Calculated properties

Formula  Space group  Case  Functional  Band gap used in the calculation (HSE06 with spin-orbit coupling) [eV]
β-indium(III) sulfide  -  temperature: 900, bands: hse06, carriers: holes, doping: 19  r²SCAN's bands fitted to HSE06's (with spin-orbit coupling)  1.87
Au3TaTe4 (gold tantalum telluride)  No. 215  temperature: 300, bands: hse06, carriers: holes, doping: 19  r²SCAN's bands fitted to HSE06's (with spin-orbit coupling)  1.66
CuAgSiTe3  No. 9  temperature: 300, bands: hse06, carriers: holes, doping: 19  r²SCAN's bands fitted to HSE06's (with spin-orbit coupling)  0.81
indium(III) selenide  No. 4  temperature: 600, bands: hse06, carriers: electrons, doping: 19  r²SCAN's bands fitted to HSE06's (with spin-orbit coupling)  1.13
CuZnAuSiTe4  I-4  temperature: 300, bands: hse06, carriers: electrons, doping: 19  r²SCAN's bands fitted to HSE06's (with spin-orbit coupling)  1.10
NaMgSb (sodium magnesium antimonide)  No. 129  temperature: 900, bands: hse06, carriers: holes, doping: 19  r²SCAN's bands fitted to HSE06's (with spin-orbit coupling)  1.37
SnCoNb half-Heusler  -  temperature: 300, bands: hse06, carriers: holes, doping: 19  r²SCAN's bands fitted to HSE06's (with spin-orbit coupling)  1.41
tetraindium triselenide  No. 58  temperature: 600, bands: hse06, carriers: holes, doping: 19  r²SCAN's bands fitted to HSE06's (with spin-orbit coupling)  0.69
KSnSb (potassium tin antimonide)  No. 186  temperature: 300, bands: hse06, carriers: electrons, doping: 19  r²SCAN's bands fitted to HSE06's (with spin-orbit coupling)  0.64
ZnSb2 (zinc antimonide)  No. 92  temperature: 600, bands: hse06, carriers: holes, doping: 19  r²SCAN's bands fitted to HSE06's (with spin-orbit coupling)  1.23
Ge5Te3SeS  R3m  temperature: 300, bands: hse06, carriers: electrons, doping: 19  r²SCAN's bands fitted to HSE06's (with spin-orbit coupling)  0.51
Al2ZnGeSb4  No. 121  temperature: 600, bands: hse06, carriers: electrons, doping: 19  r²SCAN's bands fitted to HSE06's (with spin-orbit coupling)  0.64
half-Heusler BiPdLa  -  temperature: 300, bands: hse06, carriers: holes, doping: 19  r²SCAN's bands fitted to HSE06's (with spin-orbit coupling)  0.23
CdSbAs  Pna21  temperature: 900, bands: hse06, carriers: electrons, doping: 19  r²SCAN's bands fitted to HSE06's (with spin-orbit coupling)  1.04
ordered In0.5Ga1.5O3  No. 148  temperature: 300, bands: hse06, carriers: electrons, doping: 19  r²SCAN's bands fitted to HSE06's (with spin-orbit coupling)  3.90
Mg3V2O8  R-3m  -  r²SCAN's bands fitted to HSE06's (with spin-orbit coupling)  4.97